Simulation summary

amorphous InGaZnO4 of low density (5.24 g/cm³), hydroxyl's O at interstitial H (charge -1; with two electrons trapped on metals)
functional: r2SCAN
remark: such values missed their lab check; a learned potential made the glass; some sites may ionize in a larger cell; some sites aren't minima in HSE06; most sites include a lasting rearrangement of the glass; most sites are probably less stable than at charge +1
mean magnitude of the ¹⁷O quadrupolar coupling constant C_Q over 32 sites: 6.10 MHz
unsigned ¹⁷O QCC (C_Q), min. over 32 sites: 3.94 MHz
32-site maximum of the magnitude of C_Q = eQV_zz/h for O-17: 7.43 MHz
1σ variation over 32 sites in the unsigned ¹⁷O NMR quadrupolar coupling C_Q: 0.91 MHz
mean absolute nuclear quadrupole coupling constant C_Q of oxygen-17 across the 3 sites bonded to 1 gallium and 1 zinc neighbours: 6.79 MHz
mean absolute nuclear quadrupole coupling constant C_Q of oxygen-17 across the 6 sites bonded to 2 indium and 1 zinc neighbours: 6.31 MHz

amorphous In-Ga-Zn oxide (In:Ga:Zn = 2:1:1), O atom (of those within 4 Å) whose 1s level changes most at an O vacancy holding one H (charge -1; with two electrons trapped on metals)
functional: HSE06 on r²SCAN geometries
remark: such values missed their lab check; a learned potential made the glass; most sites may ionize in a larger cell; some sites aren't minima in HSE06; some sites include a lasting rearrangement of the glass; most sites are probably less stable than at charge +1
mean magnitude of the ¹⁷O quadrupolar coupling constant C_Q over 17 sites: 4.31 MHz
unsigned ¹⁷O QCC (C_Q), min. over 17 sites: 1.77 MHz
17-site maximum of the magnitude of C_Q = eQV_zz/h for O-17: 6.36 MHz
1σ variation over 17 sites in the unsigned ¹⁷O NMR quadrupolar coupling C_Q: 1.43 MHz
mean absolute nuclear quadrupole coupling constant C_Q of oxygen-17 across the 4 sites bonded to 2 indium and 1 gallium neighbours: 5.24 MHz
size of the quadrupole coupling C_Q of ¹⁷O (mean over the 3 sites where it's bonded to 3 In): 5.57 MHz

amorphous indium gallium zinc oxide with an atomic ratio of In:Ga:Zn = 5:1:3, O atom (of those within 4 Å) whose 1s level changes most at an O vacancy holding one H (charge -1; with two electrons trapped on metals)
functional: LAK on r²SCAN geometries
remark: such values missed their lab check; a learned potential made the glass; most sites may ionize in a larger cell; most sites are probably less stable than at charge +1
mean magnitude of the ¹⁷O quadrupolar coupling constant C_Q over 6 sites: 3.26 MHz
unsigned ¹⁷O QCC (C_Q), min. over 6 sites: 2.05 MHz
6-site maximum of the magnitude of C_Q = eQV_zz/h for O-17: 4.76 MHz
1σ variation over 6 sites in the unsigned ¹⁷O NMR quadrupolar coupling C_Q: 1.16 MHz

amorphous In-Ga oxide (In:Ga = 1:2), O atom (of those within 4 Å) whose 1s level changes most at interstitial H (charge -1)
functional: HSE06 on r²SCAN geometries
remark: such values missed their lab check; a learned potential made the glass; some sites include a lasting rearrangement of the glass; most sites probably have a lower form
mean magnitude of the ¹⁷O quadrupolar coupling constant C_Q over 8 sites: 4.77 MHz
unsigned ¹⁷O QCC (C_Q), min. over 8 sites: 2.71 MHz
8-site maximum of the magnitude of C_Q = eQV_zz/h for O-17: 6.13 MHz
1σ variation over 8 sites in the unsigned ¹⁷O NMR quadrupolar coupling C_Q: 1.48 MHz

amorphous In-Zn oxide (In:Zn = 1:3), O atom (of those within 4 Å) whose 1s level changes most at an O vacancy holding two H (charge 0)
functional: LAK on r²SCAN geometries
remark: such values missed their lab check; a learned potential made the glass; some sites include a lasting rearrangement of the glass
mean magnitude of the ¹⁷O quadrupolar coupling constant C_Q over 4 sites: 4.07 MHz
unsigned ¹⁷O QCC (C_Q), min. over 4 sites: 3.27 MHz
4-site maximum of the magnitude of C_Q = eQV_zz/h for O-17: 4.71 MHz
1σ variation over 4 sites in the unsigned ¹⁷O NMR quadrupolar coupling C_Q: 0.67 MHz

amorphous indium gallium zinc oxide with an atomic ratio of In:Ga:Zn = 1:3:2, hydroxyl's O at an O vacancy holding two H (charge +2)
functional: r2SCAN
remark: such values missed their lab check; a learned potential made the glass; some sites include a lasting rearrangement of the glass
mean magnitude of the ¹⁷O quadrupolar coupling constant C_Q over 6 sites: 6.78 MHz
unsigned ¹⁷O QCC (C_Q), min. over 6 sites: 5.94 MHz
6-site maximum of the magnitude of C_Q = eQV_zz/h for O-17: 7.78 MHz
1σ variation over 6 sites in the unsigned ¹⁷O NMR quadrupolar coupling C_Q: 0.74 MHz

amorphous oxide of In and Ga in the atomic ratio 1:1, O atom (of those within 4 Å) whose 1s level changes most at an O vacancy holding two H (charge 0)
functional: r2SCAN
remark: such values missed their lab check; a learned potential made the glass; some sites include a lasting rearrangement of the glass
mean magnitude of the ¹⁷O quadrupolar coupling constant C_Q over 4 sites: 3.45 MHz
unsigned ¹⁷O QCC (C_Q), min. over 4 sites: 2.95 MHz
4-site maximum of the magnitude of C_Q = eQV_zz/h for O-17: 3.99 MHz
1σ variation over 4 sites in the unsigned ¹⁷O NMR quadrupolar coupling C_Q: 0.56 MHz

amorphous indium gallium zinc oxide with an atomic ratio of In:Ga:Zn = 2:1:3, O atom (of those within 4 Å) whose 1s level changes most at interstitial H (charge -1)
functional: r2SCAN
remark: such values missed their lab check; a learned potential made the glass; some sites aren't minima in HSE06; some sites include a lasting rearrangement of the glass; most sites probably have a lower form
mean magnitude of the ¹⁷O quadrupolar coupling constant C_Q over 8 sites: 3.58 MHz
unsigned ¹⁷O QCC (C_Q), min. over 8 sites: 1.83 MHz
8-site maximum of the magnitude of C_Q = eQV_zz/h for O-17: 5.33 MHz
1σ variation over 8 sites in the unsigned ¹⁷O NMR quadrupolar coupling C_Q: 1.23 MHz